First-principles data

## Zr3HfMgY2Li2N8 in P3m1
PBEsol results
ρ(300 K): 30.5 μΩ cm

## Nb3Hf3Sb2 in R32
r²SCAN+rVV10 results
bulk elastic modulus: 149 GPa

## Co2BeO4 in P63mc
r2SCAN results
calculated density: 5.61 g/cm3
energy above the convex hull of competing phases: 13 meV per atom
cohesive energy per atom: 5.31 eV atom⁻¹

## Ti2Sc2O7 in Fd-3m
r2SCAN results
bulk elastic modulus: 211 GPa